Calculated properties

The complex formed by phosphorus on a lattice site and phosphorus on a lattice site in diamond (carbon) was studied in hybrid DFT (HSE06) (remark: P_C–P_C(-1) is lower with its parts further apart), where its binding energy of the complex ((P_C–P_C)⁻ formed from P_C⁰ + P_C⁰ + e⁻, energy cost of separating the pair) equals 0.32 eV.
An oxygen divacancy in rhombohedral lanthanum aluminum oxide was studied in hybrid DFT (HSE06), where its binding energy of the complex (Fermi energy at the valence band edge, energy cost of separating the pair) equals -0.19 eV, its binding energy of the complex (Fermi energy at mid-gap, energy cost of separating the pair) equals -0.19 eV and its binding energy of the complex (Fermi energy at the conduction band edge, energy cost of separating the pair) equals 0.30 eV.
Within DFT (r2SCAN), the complex formed by calcium incorporated on the zirconium sublattice and nitrogen incorporated on the oxygen sublattice in monoclinic zirconium oxide is found to have a binding energy of the complex ((Ca_Zr–N_O)²⁺ formed from Ca_Zr²⁻ + N_O⁴⁺, energy cost of separating the pair) of 2.28 eV and a binding energy of the complex ((Ca_Zr–N_O)³⁻ formed from Ca_Zr²⁻ + N_O⁻, energy cost of separating the pair) of -0.64 eV.
Within PBE0, Nb on Hf's site next to interstitial O in monoclinic HfO2 in P21/c (remark: Nb_Hf–O_i(+1) is lower with its parts further apart) is found to have a binding energy of the complex ((Nb_Hf–Oᵢ)⁺ formed from Nb_Hf⁺ + Oᵢ⁰, energy cost of separating the pair) of -0.14 eV.
Within hybrid DFT (HSE06), Al on Ge's site next to P on Ge's site in alpha-quartz GeO2 in P3121 (remark: the host may rearrange around P_Ge(-1)) is found to have a binding energy of the complex (Fermi energy at the conduction band edge, energy cost of separating the pair) of 0.67 eV.
An oxygen divacancy in β-gallia was studied in hybrid DFT (HSE06), where its binding energy of the complex ((V_O–V_O)²⁺ formed from V_O⁰ + V_O²⁺, energy cost of separating the pair) equals 0.50 eV and its binding energy of the complex ((V_O–V_O)⁰ formed from V_O⁰ + V_O⁰, energy cost of separating the pair) equals 0.14 eV.
Within DFT (r2SCAN), the complex formed by chlorine incorporated on the oxygen sublattice and hafnium incorporated on the aluminum sublattice in alpha-aluminium oxide (remark: the host may rearrange around Cl_O–Hf_Al(-2); the host may rearrange around Cl_O(-1)) is found to have a binding energy of the complex ((Cl_O–Hf_Al)²⁻ formed from Cl_O⁻ + Hf_Al⁻, energy cost of separating the pair) of 1.81 eV.
The complex formed by nitrogen incorporated on the oxygen sublattice and an oxygen monovacancy in quartz (silicon dioxide) in P3₂21 was studied in hybrid DFT (HSE06), where its binding energy of the complex (Fermi energy at mid-gap, energy cost of separating the pair) equals 0.15 eV and its binding energy of the complex (Fermi energy at the conduction band edge, energy cost of separating the pair) equals 0.10 eV.
The complex formed by carbon incorporated on the nitrogen sublattice and a nitrogen monovacancy in h-boron nitride in P6₃/mmc was studied in hybrid DFT (HSE06) (remark: C_N–v_N(-1) is lower with its parts further apart), where its binding energy of the complex ((C_N–V_N)⁻ formed from C_N⁻ + V_N⁰, energy cost of separating the pair) equals 0.53 eV.
The complex formed by a gallium-on-arsenic antisite defect and selenium incorporated on the arsenic sublattice in gallium(III) arsenide was studied in DFT (r2SCAN), where its binding energy of the complex ((Ga_As–Se_As)⁺ formed from Ga_As⁰ + Se_As⁺, energy cost of separating the pair) equals 0.13 eV, its binding energy of the complex ((Ga_As–Se_As)⁰ formed from Ga_As⁻ + Se_As⁺, energy cost of separating the pair) equals 0.35 eV and its binding energy of the complex ((Ga_As–Se_As)⁻ formed from Ga_As²⁻ + Se_As⁺, energy cost of separating the pair) equals 0.57 eV.
Al on Si's site next to B on Si's site in diamond cubic Si in Fd-3m was studied in hybrid DFT (HSE06), where its binding energy of the complex ((Al_Si–B_Si)⁰ formed from Al_Si⁻ + B_Si⁻ + 2 h⁺, energy cost of separating the pair) equals 0.24 eV.
The complex formed by carbon incorporated on the nitrogen sublattice and an oxygen-on-nitrogen antisite defect in orthorhombic disilicon dinitride oxide in Cmc2₁ was studied in hybrid DFT (HSE06), where its binding energy of the complex (Fermi energy at the valence band edge, energy cost of separating the pair) equals 0.00 eV.